diamond-cubic Ge, point defect Cu_Ge, at the measured lattice, charge 0, spin 1/2, about Cs symmetry, nucleus: Ge with 4 Ge at 2.44 to 2.45 Å, 3.96 Å from the atom with the most spin, mean of 2 alike by r2SCAN on HSE06 geometries (remark: probably depends on the cell's size; sensitive to the k-mesh) -> net spin on the atom (in its Voronoi cell) 0.016 electrons
amorphous In-Ga-O with In:Ga = 1:2, O atom (bonded to 3 In; 3.36 Å from the defect) at an O vacancy holding one H (charge +1; as H on metal; the missing O was bonded to 1 In and 2 Ga; nearest metals Ga at 1.7 Å, In at 2.0 Å, Ga at 2.6 Å, Ga at 3.3 Å and In at 3.4 Å) by r2SCAN meta-GGA (remark: such values missed their lab check; a learned potential made the glass) -> quadrupole coupling C_Q of ¹⁷O 4.92 MHz, field-gradient asymmetry η 0.79